Compound  Symmetry  Case  Functional  Result
C₁₃H₁₃N  No. 4  -  r²SCAN+rVV10  volume per atom 8.4 Å3/atom
Ca2Au4Zn3In  P-4m2  -  DFT-r2SCAN  interband contribution to ε_2 at 0.5 eV 100; interband contribution to ε_2 at 0.75 eV 79; interband contribution to ε_2 at 1 eV 46; interband contribution to ε_2 at 1.25 eV 26; interband contribution to ε_2 at 1.5 eV 19; interband contribution to ε_2 at 2 eV 10
BaZnSe₂  No. 26  -  r²SCAN+rVV10  volume per atom 28.8 Å3/atom
YBi₂S₄Cl  No. 12  -  r²SCAN shifted to the HSE06 gap + SOC  589 nm refractive index along an indicatrix axis inclined at 8° to a 3.16; n (λ = 589 nm, E nearly ⊥ ab) 3.42; n_b(589 nm) 3.44
K₃AgSe₂  No. 167  -  r²SCAN+rVV10  volume per atom 34.3 Å3/atom
Ge₄SeS₃  No. 2  -  r²SCAN+rVV10  stiffness matrix element C24 0.5 GPa; stiffness matrix element C25 0.1 GPa; stiffness matrix element C26 9.4 GPa; stiffness matrix element C34 -0.1 GPa; stiffness matrix element C35 -0.3 GPa; stiffness matrix element C36 3.4 GPa
Ag₂TeO₄  No. 55  -  DFT-r2SCAN  volume per atom 13.5 Å3/atom
VRuAu  P4/nmm  99Ru Mössbauer spectrum  DFT-r2SCAN  Ru isomer shift relative to Ru metal -0.14 mm/s; Mössbauer quadrupole coupling of ruthenium 0.21 mm/s; main component V_zz of the EFG tensor at Ru 2.71 ×10²¹ V/m²; electric field gradient asymmetry η at the ruthenium nucleus 0.00
Li4Pa3HfSe8  R-3m  -  DFT-r2SCAN  g(E_F) 0.34 per eV per atom
ZnGa5Bi  P4/mmm  -  DFT-r2SCAN  main component V_zz of the EFG tensor at Bi 17.9 ×10²¹ V/m²; electric field gradient asymmetry η at the bismuth nucleus 0.00; magnitude of e²qQ/h at the Bi site 183 MHz; highest pure quadrupole resonance frequency of bismuth 30.5 MHz
Ca₂MnIr₂  No. 71  -  DFT-r2SCAN  E_form -0.45 eV atom⁻¹
PtPS  No. 198  -  DFT-r2SCAN  average net Bader charge per Pt atom 0.03 e; average net Bader charge per P atom 0.51 e; average net Bader charge per S atom -0.54 e
CsBSe₃  No. 14  -  r²SCAN+rVV10  shear elastic modulus 8.7 GPa; Young's modulus 22.5 GPa; Poisson's ratio 0.29; crystal density 4.48 g/cm3; K 16.8 GPa; elastic anisotropy (universal index) 3.4
CaAg2V4O12  P4/nbm  -  DFT-r2SCAN  m_e* 6.70 m0
orthorhombic AgInSe₂  -  -  r²SCAN+rVV10  stiffness matrix element C11 67.8 GPa; stiffness matrix element C12 46.5 GPa; stiffness matrix element C13 40.8 GPa; stiffness matrix element C22 68.5 GPa; stiffness matrix element C23 42.0 GPa; stiffness matrix element C33 83.1 GPa
LaPtP  No. 194  -  DFT-r2SCAN  plasma frequency 2.76 eV; rms band velocity at the Fermi level 4.77 ×10⁵ m/s; product of electrical resistivity ρ and carrier mean free path λ 31.6 ×10⁻¹⁶ Ω m²; ω_p,min 1.99 eV; maximum plasma frequency 3.08 eV; resistivity × MFP along the best axis 25.8 ×10⁻¹⁶ Ω m²